Simulation summary

* MoNb [Cmmm], (100) plane strained biaxially by +3%: PBEsol wavenumber of the lowest-lying optical phonon at the Brillouin zone centre (negative if imaginary) 183.1 cm⁻¹
* Ta2As3P [Cm]: PET-OMat-S (machine-learned potential) wavenumber of the lowest-lying optical phonon at the Brillouin zone centre (negative if imaginary) 113.6 cm⁻¹
* SnGeSe4, sheet, -1.2% biaxial strain in its plane: PBE wavenumber of the lowest-lying optical phonon at the Brillouin zone centre (negative if imaginary) 67.06 cm⁻¹
* Zn3MgS4 [P3m1], (0001) plane strained biaxially by +1%: MACE-MPA-0+D3(BJ) (machine-learned potential) wavenumber of the lowest-lying optical phonon at the Brillouin zone centre (negative if imaginary) 50.23 cm⁻¹